## a-SiN:H with 20 at.% H (Si44N62H26 model), one Ne atom
r2SCAN on r2SCAN+rVV10 geometries results
remark: not checked against measurements; the glass is a bond-switching model
insertion energy at the most favorable site (from the gas phase, negative when bound, median across 5 cells): 0.05 eV

## solid Mo(C8H11N)(CO)3 (C8H11N has SMILES CN(C)c1ccccc1), hypothetical molecular crystal, P-1, primitive cell containing 4 f.u., structure prototype: the Cr analog
r2SCAN+rVV10//rev-vdW-DF2 results
remark: the same calculation in rev-vdW-DF2 missed its lab check on differences between like compounds
electronic sublimation energy (no vibrational corrections): 135.9 kJ mol⁻¹
approximate solid-to-gas enthalpy change at 298 K (static energy change − 2RT): 130.9 kJ mol⁻¹

## adsorbed CF3C(O)CC(O)O on Cu(111)
RPBE//rev-vdW-DF2 results
remark: the same calculation in rev-vdW-DF2 missed its lab check
formation energy (gas-phase reference states: H2O, CH4, HF, H2): 10.79 eV

## L12 LaSn3, single-crystalline, (111) top surface, in-plane current with I ⟂ [10-1], specularity parameter p = 0 at all surfaces
r2SCAN + a Boltzmann size-effect model results
remark: not checked against measurements; its bulk resistivity comes from a calculation that missed its lab check; the lattice has imaginary phonons at 295 K in one or more functionals
resistivity at 295 K for a film thickness of 5 nm: 35.2 uOhm cm
resistivity at 295 K for a film thickness of 10 nm: 30.9 uOhm cm
resistivity at 295 K for a film thickness of 20 nm: 28.8 uOhm cm